Simulation summary

We ran PBEsol on HSE06 geometries on a Si dangling bond (backed by three O) with added Cl (charge 0; 2.9 Å into the amorphous SiO2 from the interface; nearest its centre are Si at 1.0 Å, Cl at 1.0 Å and O at 2.1 Å) in a stack of SiO₂/Si(001) (remark: atoms' shifts narrowly missed their lab check; one small model of the interface) and found that its defect-induced initial-state O 1s CLS of a single atom at 3.7 Å from the centre of the defect is 0.05 eV, its mean initial-state Si 2p core-electron binding energy shift (ΔCEBE) induced by the defect on 2 atoms lying 3.7 Å from its centre is 0.09 eV, its defect-induced initial-state Si 2p CLS of a single atom at 3.8 Å from the centre of the defect is 0.01 eV, its defect-induced initial-state O 1s CLS of a single atom at 3.9 Å from the centre of the defect is -0.09 eV, its defect-induced initial-state O 1s CLS of a single atom at 4.3 Å from the centre of the defect is 0.08 eV and its defect-induced initial-state O 1s CLS of a single atom at 4.4 Å from the centre of the defect is 0.08 eV.
When interstitial C (charge 0; 2.2 Å into the amorphous SiO2 from the interface at the C face (000-1) of 4H-SiC; nearest its centre are C at 0.0 Å, O at 1.2 Å and Si at 1.9 Å) in a stack of SiO₂ on polar 4H-SiC surfaces is calculated with PBEsol on HSE06 geometries (remark: atoms' shifts narrowly missed their lab check; one small model of the interface; atoms move off their sites), the defect-induced initial-state O 1s CLS of a single atom at 1.2 Å from the centre of the defect is 0.05 eV, the initial-state Si 2p BE shift due to the defect for the atom with the lower of 2 distinct values 1.9 Å from its center is -0.44 eV, the defect-induced chemical shift of the silicon 2p binding energy (initial state, one atom, higher-valued of 2 environments at 1.9 Å from the defect centre) is -0.30 eV, the initial-state O 1s BE shift due to the defect for the atom with the lower of 2 distinct values 2.5 Å from its center is 0.12 eV, the defect-induced chemical shift of the oxygen 1s binding energy (initial state, one atom, higher-valued of 2 environments at 2.5 Å from the defect centre) is 0.30 eV and the initial-state ΔBE(O 1s) due to the defect (avg. of 2 atoms, lower ΔBE of 2 site types 3.0 Å from defect center) is 0.00 eV.